rutile tin dioxide, (100) slab, 12.1 Å thick film | HSE06@PBE | EA 6.61 eV [measured: SnO2 (P42/mnm): electron affinity 4.8 eV]
Hf3CN2 in Immm, (001) slab, 14.5 Å thick film | PBEsol | electronic density of states near the Fermi level (within about 0.2 eV) 0.335 states/eV per atom
yttrium scandium cobalt boride (YScCo4B4) in P4/mmm, neutral Sc vacancy defect, 40-atom host supercell | PBE | average outward breathing displacement of the defect's nearest neighbours -0.023 angstrom | largest atomic shift in the host crystal 0.068 angstrom
silicon (Si), neutral vacancy, pure-element reservoirs, 32-atom supercell | PBEsol | E_form 3.71 eV [measured: Si (Fd-3m): vacancy formation energy 3.6 eV (error 0.5 eV)]